- SrAg2Hg (Cmcm): PBE lowest optical phonon at the zone centre (negative if imaginary) 39.53 cm⁻¹
- (1 0 1)-oriented CsMn2P2 surface (I4/mmm), 7.4 Å film: LDA (remark: doubtful: it includes the strain energy of another functional's geometry) surface energy 1.11 J/m2